First-principles data

crystal  symmetry  case  theory  result  measured
MgAl2SiO6  R-3  -  DFT-PBEsol  C13 73.24 GPa; C33 427.5 GPa; C44 106.6 GPa; ν (Hill average) 0.221; longitudinal wave speed cL in a polycrystal 10.08 km/s; polycrystalline transverse sound velocity 6.034 km/s  -
Ta2Ag9Ni intermetallic  P4/mmm  at the lattice parameters of Ta2Pt9Ni  DFT-PBEsol  C13 224.6 GPa; C33 239.6 GPa; C44 75.66 GPa; ν (Hill average) 0.435  -
ReMo3S7Se  P3m1  -  r2SCAN+D3(BJ)  C13 11.01 GPa; C33 52.07 GPa; C44 17.40 GPa; largest local magnetic moment (spin contribution) 0.582 μB; ν (Hill average) 0.251  -
Eu  P6_3/mmc  -  DFT-PBEsol  C13 4.55 GPa; C33 40.32 GPa; C44 11.62 GPa; largest local magnetic moment (spin contribution) 7.306 μB; ν (Hill average) 0.196; longitudinal wave speed cL in a polycrystal 2.206 km/s  Eu (Im-3m): longitudinal speed of sound = 1.931 km/s (293 K); Eu (bcc, Im-3m): Poisson's ratio = 0.152; Eu (phase not stated): ordered moment = 5.9 μB (for Eu, 4.2 K, neutron diffraction)
Hf2FeIr2NiAl2  P-4m2  -  DFT-PBEsol  C13 187.8 GPa; C33 248.3 GPa; C44 103.0 GPa; ν (Hill average) 0.352; longitudinal wave speed cL in a polycrystal 4.806 km/s; polycrystalline transverse sound velocity 2.296 km/s  -
Mn6GaGe  P-6m2  -  DFT-r2SCAN  C13 16.43 GPa; C33 159.9 GPa; C44 67.76 GPa; largest local magnetic moment (spin contribution) 3.626 μB; ν (Hill average) 0.102; longitudinal wave speed cL in a polycrystal 4.464 km/s  -
Ga4AlBP6  P3m1  -  DFT-r2SCAN  C13 44.39 GPa; C33 212.7 GPa; C44 55.08 GPa; ν (Hill average) 0.237; Vickers hardness HV from an empirical formula 9.083 GPa; longitudinal wave speed cL in a polycrystal 6.884 km/s  -
CdPb4Se5  I4/mmm  -  DFT-r2SCAN  C13 14.12 GPa; C33 111.1 GPa; C44 13.36 GPa; ν (Hill average) 0.274; longitudinal wave speed cL in a polycrystal 3.205 km/s; polycrystalline transverse sound velocity 1.787 km/s  -
MgCo2Pb intermetallic  P4/mmm  -  DFT-PBEsol  C13 107.7 GPa; C33 176.0 GPa; C44 78.48 GPa; ν (Hill average) 0.288; longitudinal wave speed cL in a polycrystal 4.614 km/s; polycrystalline transverse sound velocity 2.515 km/s  -
Ta2Co9Ni  P4/mmm  -  DFT-PBEsol  C13 197.7 GPa; C33 323.9 GPa; C44 162.9 GPa; largest local magnetic moment (spin contribution) 1.663 μB; ν (Hill average) 0.295; longitudinal wave speed cL in a polycrystal 5.878 km/s  -
gold aluminum tin selenide AuAlSnSe4  I-4  -  HISS  C13 30.79 GPa; C33 56.40 GPa; C44 24.95 GPa; ν (Hill average) 0.279; longitudinal wave speed cL in a polycrystal 3.222 km/s; polycrystalline transverse sound velocity 1.783 km/s  -
magnesium rhodium cobalt carbide MgRhCo2C  P4/mmm  -  DFT-PBEsol  C13 110.7 GPa; C33 459.3 GPa; C44 93.00 GPa; largest local magnetic moment (spin contribution) 0.509 μB; ν (Hill average) 0.272; longitudinal wave speed cL in a polycrystal 7.025 km/s  -
LiZnBN2  I-4m2  -  DFT (LDA)  C13 93.04 GPa; C33 250.8 GPa; C44 7.36 GPa; ν (Hill average) 0.397; longitudinal wave speed cL in a polycrystal 6.612 km/s; polycrystalline transverse sound velocity 2.729 km/s  -
MnIr2Ga4  R-3m  -  DFT-r2SCAN  C13 93.81 GPa; C33 272.9 GPa; C44 47.55 GPa; largest local magnetic moment (spin contribution) 3.713 μB; ν (Hill average) 0.344; longitudinal wave speed cL in a polycrystal 4.622 km/s  -
Ba3AsClBr2  P4/mmm  -  DFT-r2SCAN  C13 7.80 GPa; C33 67.48 GPa; C44 10.16 GPa; ν (Hill average) 0.260; longitudinal wave speed cL in a polycrystal 3.539 km/s; polycrystalline transverse sound velocity 2.016 km/s  -
Fe2NiPd intermetallic  P4/mmm  -  DFT-r2SCAN  C13 142.0 GPa; C33 284.6 GPa; C44 101.9 GPa; largest local magnetic moment (spin contribution) 3.072 μB; ν (Hill average) 0.320; longitudinal wave speed cL in a polycrystal 5.526 km/s  -
scandium titanium tantalum oxide ScTiTaO6  P-31c  -  DFT-r2SCAN  C13 117.1 GPa; C33 223.4 GPa; C44 98.25 GPa; ν (Hill average) 0.281; longitudinal wave speed cL in a polycrystal 7.293 km/s; polycrystalline transverse sound velocity 4.027 km/s  -
indium scandium selenide InScSe2  P4/mmm  -  DFT-PBEsol  C13 30.79 GPa; C33 134.4 GPa; C44 9.61 GPa; ν (Hill average) 0.349; longitudinal wave speed cL in a polycrystal 4.002 km/s; polycrystalline transverse sound velocity 1.929 km/s  -
NbCu2 intermetallic  I4/mmm  at the lattice parameters of MoCu2  SG4  C13 182.1 GPa; C33 278.9 GPa; C44 130.0 GPa; ν (Hill average) 0.353; longitudinal wave speed cL in a polycrystal 5.757 km/s; polycrystalline transverse sound velocity 2.740 km/s  -
CeNF  R-3m  -  DFT-r2SCAN  C13 94.70 GPa; C33 201.9 GPa; C44 70.67 GPa; ν (Hill average) 0.299; longitudinal wave speed cL in a polycrystal 5.752 km/s; polycrystalline transverse sound velocity 3.079 km/s  -
ScIrCo2  P4/mmm  -  DFT-PBEsol  C13 168.5 GPa; C33 293.8 GPa; C44 131.4 GPa; ν (Hill average) 0.310; longitudinal wave speed cL in a polycrystal 5.441 km/s; polycrystalline transverse sound velocity 2.853 km/s  -
cesium cobalt sulfide CsCoS2  R3m  at the lattice parameters of CsIrS2  DFT-r2SCAN  C13 19.71 GPa; C33 103.7 GPa; C44 29.21 GPa; ν (Hill average) 0.201; longitudinal wave speed cL in a polycrystal 4.418 km/s; polycrystalline transverse sound velocity 2.704 km/s  -
Y6Fe4AgAu intermetallic  I4/mmm  -  DFT-PBEsol  C13 58.90 GPa; C33 116.8 GPa; C44 30.44 GPa; largest local magnetic moment (spin contribution) 1.690 μB; ν (Hill average) 0.322; longitudinal wave speed cL in a polycrystal 3.881 km/s  -
CoNi5  P4/mmm  -  DFT-PBEsol  C13 181.8 GPa; C33 334.0 GPa; C44 156.0 GPa; largest local magnetic moment (spin contribution) 1.711 μB; ν (Hill average) 0.288; longitudinal wave speed cL in a polycrystal 6.429 km/s  -